Calculated properties

Formula; Space group; System; expt.; Method; Result
orthorhombic PtBr2; Pnnm; -; PtBr2 (phase not stated): density 6.65 g/cm³ (298 K), cohesive energy 2.96 eV per atom (heats of formation); DFT-r2SCAN; "ρ_calc 6.18 g/cm³; decomposition energy (negative if stable) 53 meV atom⁻¹; cohesive energy Ec 3.05 eV per atom"
tetragonal NiNb4Ge; I422; -; -; DFT-r2SCAN; "ρ_calc 8.54 g/cm³; decomposition energy (negative if stable) -3 meV atom⁻¹; cohesive energy Ec 6.05 eV per atom; total DOS at the Fermi energy 0.81 per eV per atom"
monoclinic Ti3Al4B4O18; P21/c; nonmagnetic calculation; -; r2SCAN+U; ρ_calc 3.74 g/cm³
monoclinic HfBi2O4Se; P21/c; -; -; r2SCAN+rVV10; "ρ_calc 9.80 g/cm³; decomposition energy (negative if stable) 37 meV atom⁻¹; cohesive energy Ec 5.34 eV per atom"
triclinic IrMnP8; P-1; -; -; DFT-r2SCAN; "ρ_calc 5.48 g/cm³; cohesive energy Ec 4.15 eV per atom"
tetragonal MgPb4Se5; I4; -; -; r2SCAN+rVV10; "ρ_calc 7.53 g/cm³; decomposition energy (negative if stable) 32 meV atom⁻¹; cohesive energy Ec 3.56 eV per atom"
orthorhombic PON; Pca21; -; -; DFT-r2SCAN; "ρ_calc 2.75 g/cm³; decomposition energy (negative if stable) 237 meV atom⁻¹; cohesive energy Ec 4.72 eV per atom"
PdS2; P-3m1; -; PdS2 (phase not stated): density 4.92 g/cm³ (phase prepared at 63 kbar, 1450 C, pycnometry); HSE06+D3; "ρ_calc 5.83 g/cm³; decomposition energy (negative if stable) 186 meV atom⁻¹"